We ran GGA-PBEsol on Hg2Cd2S3Se in P3m1 (remark: without LO-TO splitting) and found that its ω$_{max}$(Γ) is 284 cm-1.